Computed values

At the r²SCAN level, the fcc Ir Σ3(112)[11̄0] symmetric tilt GB with Co solute (solute coverage of 1.38 nm⁻²) (remark: this method missed its lab check) shows a segregation energy from its most stable site in bulk Ir (negative if bound) (most stable site) of -0.10 eV.